Calculated properties

1. rutile IrO2, neutral O vacancy (VO), 24-atom supercell, O-rich conditions: r2SCAN meta-GGA E_f 3.69 eV
2. (010)-oriented CoNiSi2 surface [Pmn21, #31], 10.3 Å thick: DFT-LDA E_vac − E_F 5.13 eV
3. MoSTe [P-3m1, #164], atomically thin sheet, 5-layer-thick film: optB88-vdW (remark: doubtful) E_vac − E_CBM 3.69 eV
4. HfCo2 [Fd-3m, #227], Fe dopant on a Co site (FeCo), 1/16 substitution: DFT (PBEsol) (remark: doubtful) near-Fermi-level density of states (DOS, window half-width ≈ 0.4 eV) 1.283 states/eV per atom, spin polarization ratio near the Fermi energy -9.69 %, net magnetic moment of the simulation cell (spin only) 3.844 μB, max. atomic spin moment m_s 1.397 μB
5. (110)-oriented B11 TiAg surface [P4/nmm, #129], 6.1 Å thick: DFT (PBEsol) E_vac − E_F 4.12 eV
6. TiW2B6 [R-3m], neutral W vacancy, 36-atom cell: r2SCAN meta-GGA average outward relaxation of the first-neighbor shell around the defect -0.057 Å, maximum change in position of a host atom 0.133 Å
7. (0001)-oriented hexagonal Gd2O3 surface, 5.8 Å thick: DFT (PBEsol) theoretical electronic band gap 2.94 eV; vs measured: bulk Gd2O3 (Ia-3): band gap = 5.5 eV
8. CaSi, (001) film, about 10 Å thick, with Ba for the outermost Ca: r2SCAN meta-GGA E_vac − E_F 2.13 eV